Calculated properties

[SOGGA] BeHg3Te2S2 (Cmm2) (remark: doubtful: the cell and its end members may not have kept one structure): enthalpy of mixing ΔH_mix from the P-43m end members BeHg3Te4 and BeHg3S4 = 30.32 meV atom⁻¹